DFT results

1. AlGa<sub>2</sub>P<sub>2</sub>Sb [P3m1]: GGA-PBEsol (remark: doubtful) elastic constant C44 35.58 GPa, Poisson's ratio (Hill average) 0.286, Vickers hardness (empirical estimate) 5.356 GPa, longitudinal speed of sound in a polycrystal 5.279 km/s, transverse speed of sound in a polycrystal 2.892 km/s, elastic Debye temperature 338.3 K
2. CdZnSSe [P3m1]: PBEsol+D3(BJ) (remark: doubtful: it includes the strain energy of another functional's geometry) energy of formation -0.61 eV per atom
3. LiGaSe2 [I-42d], (110) surface, 10.4 Å film: r2SCAN meta-GGA surface energy 0.46 J/m²
4. MgO<sub>2</sub>Zn [R3m], (11-20)-oriented surface, 8.1 Å slab: GGA-PBE ionization potential 5.46 eV
5. HfZrO4 [I41/a]: RPBE energy of formation -3.31 eV per atom
6. SnGe [R-3m], (11-20) surface, 6.6 Å film, hydrogen-capped: GGA-PBE surface energy relative to the bulk and H2 molecules 0.288 J/m²
7. Se [P3<sub>1</sub>21]: PET-OMat-S+D3(BJ) (machine-learned potential) highest zone-centre vibration of the computed cell 224.6 cm⁻¹
8. Cd<sub>2</sub>GeLi<sub>4</sub>O<sub>8</sub>Si [Pm]: GGA-PBEsol energy of formation -2.02 eV per atom